K₃FeSe₃ (potassium iron selenide) (space group P2₁/c) by r2SCAN+rVV10 => minimum Fe–Se interatomic distance 2.37 Å, minimum K–Se interatomic distance 3.18 Å
YScCu₂Ge₂ (yttrium scandium copper germanide) (space group P-3m1) by r2SCAN meta-GGA => minimum Cu–Ge interatomic distance 2.41 Å, minimum Sc–Cu interatomic distance 2.83 Å, minimum Y–Ge interatomic distance 3.05 Å
Ca₈NiN₂ (calcium nickel nitride) (space group C2/m) by r2SCAN meta-GGA => minimum Ca–N interatomic distance 2.35 Å, minimum Ca–Ni interatomic distance 2.79 Å
Cr2Te2BrCl (space group Pmm2) by r2SCAN+rVV10 => minimum Cr–Cl interatomic distance 2.41 Å, minimum Cr–Br interatomic distance 2.52 Å, minimum Cr–Te interatomic distance 2.70 Å